Simulation summary

Crystal & Case & Method & Length of the breaking C-H bond in the transition state [Å] & Magnitude of the imaginary vibrational wavenumber at the saddle point, slab kept rigid [1/cm] & net atomic Bader charges summed over the adsorbate in the transition state [e] & Change in forward activation energy on including zero-point energy [eV] \\
\hline
CH₂OH* dissociation to CHOH* + H* at the (111) surface of copper & - & rev-vdW-DF2 & 1.69 & 828 & -0.29 & -0.15 \\
reaction Cu(acac)2* → Cu(CH3C(O)CHC(CH2)O)(acac)* + H* on Al-terminated θ-CuAl2(001) precovered with 1.1 acac per nm² & 1.83 nm² cell, acac: acetylacetonate & rev-vdW-DF2 & 1.68 & 940 & -4.38 & -0.17 \\
HCO* dissociation to CO* + H* at the (211) surface of rhodium & - & rev-vdW-DF2 & 1.42 & 491 & -0.55 & -0.10 \\
H loss from CH₃CHC* to give CH₂CHC* and H* on the N-terminated (101̄1) facet of epsilon-TaN & - & rev-vdW-DF2 & 1.60 & 976 & -1.30 & -0.11 \\